DFT results

rhombohedral Y$_{6}$MoO$_{12}$ in R$\bar{3}$ | BLYP (remark: doubtful: it includes the strain energy of another functional's geometry) | ΔE$_{f}$: -3.48 eV/atom
triclinic C$_{20}$H$_{28}$Se$_{4}$ in P$\bar{1}$ | rVV10 | hole effective mass (harmonic mean over directions): 1.159 m₀
Fe2NiPd in P4/nmm | DFT (LDA) | ΔE$_{f}$: 0.03 eV/atom
tetragonal Sr$_{2}$Sc$_{2}$O$_{5}$ in P4/mmm | MS2 | calculated energy gap: 2.20 eV